Simulation summary

formula  system  method  remark  result
a 4-layer stack of GaSe in AbbA BccB CaaC BccB stacking  sites lettered from the bottom, anions in capitals  LDA  not checked against measurements  lattice constant set equal to that of the freestanding monolayer 3.706 Å; electrostatic potential offset between vacuum plateaus (top minus bottom) -30.1 mV; 2D polarization P_z (+z upward, normal to the layers) -0.267 pC/m
a parallel bilayer of WSi2N4 sliding from AbBcBbA BcCaCcB to AbBcBbA CaAbAaC stacking  at -2% biaxial strain, sites lettered from the bottom, anions in capitals  rev-vdW-DF2  not checked against measurements  lattice parameter fixed to that of the isolated monolayer at the same strain 2.851 Å; Δ(V_vac,top − V_vac,bottom) -221.2 mV; magnitude of ΔP_2D/2 on switching (out-of-plane dipole per unit area) 0.979 pC/m; ideal interlayer shear strength 426 MPa; 2D elastic stiffness c11 (single layer) 628.9 N/m; 2D elastic stiffness c12 (single layer) 194.5 N/m